DFT results

Compound	Symmetry	Functional	High-frequency dielectric constant	Optical index n	Double refraction	sub-bandgap reflectance	Electronic polarisability [Å³ per formula unit]
InNb₃O₉ (indium niobium oxide)	P2₁	HSE06 hybrid DFT	4.99	2.23	0.041	0.145	21.5